With PBEsol ΔSCF on r²SCAN+rVV10 geometries, we obtain for a Ga atom (in C2H7GaNO; bonded to O and N, and to 2 O of the surface) of the adsorbed product of the step O-Ga(NMe2)2* + H2O → O-Ga(NMe2)(OH)* + HNMe2 (earlier: Ga(NMe2)3 monomer binds at O-H and loses NMe2 as HNMe2) on OH-terminated amorphous InGaZnO4 (6.9 OH nm⁻²) (coverage 0.86 per nm²) (remark: its lab check passed, but had no case like this; one small patch, and a learned potential made the glass; the surface is metastable, as it has a lower form; its calibration, in a metal, may not carry over; the product may have lower forms) a Ga 2p3/2 BE (vs. E_vac of the adsorbate-free surface, one-point calibration to experiment) of 1122.20 eV.
Calculations on a surface Ga atom (bonded to 3 N, and to N of the adsorbate; level with the adsorbate-free surface's top heavy atom; Ga-N 1.92 to 1.96 Å, Ga-adsorbate N 1.96 Å) beside intact adsorbed Ti(NMe2)4 on pristine GaN(10-10) (coverage 1.01 per nm²) with HSE06 ΔSCF on r²SCAN+rVV10 geometries (remark: its lab check passed, but had no case like this; partly dissociated, with a bond stretched by over 18%; its calibration, in a metal, may not carry over) yield a Ga 2p3/2 BE (vs. E_vac of the adsorbate-free surface, one-point calibration to experiment) of 1121.96 eV.
With r²SCAN ΔSCF on r²SCAN+rVV10 geometries, we obtain for a surface Ga atom (bonded to 3 As, and to N of the adsorbate; 0.1 Å above the adsorbate-free surface's top heavy atom) beside the adsorbed product of the step SiH3(NiPr2) → SiH3* + NiPr2* on pristine GaAs(110) (coverage 0.74 per nm²) (remark: its lab check passed, but had no case like this; its calibration, in a metal, may not carry over; the product may have lower forms) a Ga 2p3/2 BE (vs. E_vac of the adsorbate-free surface, one-point calibration to experiment) of 1121.61 eV.
With PBEsol ΔSCF on r²SCAN+rVV10 geometries, we obtain for a surface Ga atom (bonded to 3 O, and to O of the adsorbate; 0.2 Å below the adsorbate-free surface's top heavy atom; one of 2 alike) beside intact adsorbed Mo(CO)6 on bare β-Ga2O3(010) (coverage 0.73 per nm²) (remark: its lab check passed, but had no case like this; the surface is metastable, as it has a lower form; its calibration, in a metal, may not carry over) a Ga 2p3/2 BE (vs. E_vac of the adsorbate-free surface, one-point calibration to experiment) of 1122.91 eV.